Copper at an interstitial site in cubic ordered InAs0.25P0.75 (space group P-43m, #215) (an ordered alloy) was studied in r2SCAN+rVV10 with HSE06 band edges (remark: a lower state may be missing), where its highest stable charge equals 1 e and its lowest stable charge equals 0.00 e.